DFT results

N diffusion along the coincidence interface of Rh(111) with O-terminated α-quartz SiO2(0001), matched at 13:4 surface cells, rotated by 13.9°, SiO2 strained by -1.5% and -1.5%
functional: DFT-PBEsol
remark: the same calculation in r2SCAN missed its lab check; an idealized interface; some host atoms leave their sites in the lowest form
relative energy of interstitial N, referenced to the most stable N state there: 0.00 eV